First-principles data

Q: What does PET-MAD-S 1.6 (machine-learned potential) give for tetragonal Y-Hg-In compound Y2Hg2In (P4/mbm) ((100) in-plane biaxial strain of -4.5%)?
A: The strain energy is 23.51 meV per atom and the average in-plane stress (tensile positive) is -3.212 GPa.

Q: What does DFT-HSE06 give for rhombohedral Y-Co-Cu compound Y3Co7Cu2 (R-3m) (remark: doubtful)?
A: The volume per atom is 16.2 A^3/atom.

Task: estimate the r2SCAN+D3(BJ) result for Nb2WVO8 (Cmmm) (remark: not the ground state).
Answer: DOS within ~0.4 eV of EF 0.438 states/eV per atom, spin polarization around the Fermi energy 2.31 % and maximum site-projected spin moment 1.756 μ_B

Task: estimate the PET-OMat-S (machine-learned potential) result for Ti3Rh6Fe2Ni (C2/m).
Answer: lowest zone-center optical phonon frequency (negative if imaginary) 77.14 1/cm